Simulation summary

With DD-PBE0 on HSE06 geometries, we obtain for a Zn-on-Ga antisite defect neighboring a Zn-on-Ga antisite defect in IGZO in P2/m, monoclinic (Ga and Zn ordered in rows, charge -1, spin 1/2, about Cs symmetry, nucleus: Zn with 4 O at 1.96 to 2.00 Å, 2.0 Å from the atom with the most spin) (remark: the isotropic part lacks core polarization) an isotropic ⁶⁷Zn hyperfine coupling a of -17.4 MHz and an axial ⁶⁷Zn hyperfine coupling b (A∥ = a + 2b) of -1.27 MHz.

Calculations on N on the O site neighboring an O vacancy in zincite (zinc oxide) (charge 0, spin 1/2, about Cs symmetry, nucleus: Zn with 3 O at 1.93 to 1.98 Å, 3.37 Å from the atom with the most spin) with r2SCAN on HSE06 geometries (remark: this charge is never the stable one; the isotropic part lacks core polarization) yield an isotropic ⁶⁷Zn hyperfine coupling a of 55.5 MHz and an axial ⁶⁷Zn hyperfine coupling b (A∥ = a + 2b) of 4.55 MHz.